Computed values

HSE run on monoclinic O2Zr (P2_1/c, monoclinic), yttrium–vacancy defect pair (Y_Zr–V_O), charge 0, spin 1/2, on the O site with 3 Zr at a mean 2.09 Å, about C1 symmetry, nucleus: Zr with 7 O at 2.06 to 2.27 Å, 3.4 Å from the atom with the most spin (remark: hardly checked against measurements for such a metal; much of the isotropic part may be the PAW potential's error; the isotropic part is numerically unsure by about 3 MHz; the orbital term is left out, and may be large; the isotropic part lacks core polarization) finished: isotropic hyperfine parameter a for zirconium-91 = -8.32 MHz
HSE run on HfO4Zr (Pc, monoclinic), strontium–vacancy defect pair (Sr_Hf–V_O), polar orthorhombic phase, Hf and Zr in alternate (001) planes, charge +1, spin 1/2, on the O site with 2 Hf and 1 Zr at a mean 2.11 Å, about C1 symmetry, nucleus: Zr with 7 O at 2.07 to 2.26 Å, 2.07 Å from the atom with the most spin (remark: this charge is never the stable one; the isotropic part is numerically unsure by about 3 MHz; the isotropic part lacks core polarization) finished: isotropic hyperfine parameter a for zirconium-91 = 6.97 MHz